scalar-relativistic PBE0 gives a free pair of neutral lithium and cesium atoms (lowest electronic state found, spin-unrestricted) (remark: unlike r2SCAN's) a net number of unpaired electrons at 1.6 Å of 0.00, a net number of unpaired electrons at 1.8 Å of 0.00 and a net number of unpaired electrons at 2 Å of 0.00.